{"compound": "scheelite-type yttrium vanadate", "experimental value": "YVO4 (I41/amd): optical gap 4.0 eV (absorption edge, approximate)", "method": "HSEsol", "calculated max. energy gap near E_F [eV]": 4.534, "calculated electronic gap between occupied and empty levels [eV]": 4.534}
{"compound": "strontium molybdenum oxide (Sr3MoO6)", "space_group": "R-3, No. 148", "method": "RS-DDH", "calculated max. energy gap near E_F [eV]": 4.862, "calculated electronic gap between occupied and empty levels [eV]": 4.862}
{"compound": "tantalum vanadium oxide (Ta2VO6)", "space_group": "P4_2/mnm, No. 136", "system": "point defect Se_O (site 2 of 2), 1 in 24", "method": "HISS", "remark": "not the ground state", "calculated max. energy gap near E_F [eV]": 1.963, "calculated electronic gap between occupied and empty levels [eV]": 1.963, "total spin magnetic moment of the cell [μ_B]": 12, "largest on-site spin moment [μ_B]": 2.410}
{"compound": "AlAsSe3", "space_group": "C2/m, No. 12", "method": "DFT-LDA", "calculated max. energy gap near E_F [eV]": 0.585, "calculated electronic gap between occupied and empty levels [eV]": 0.585}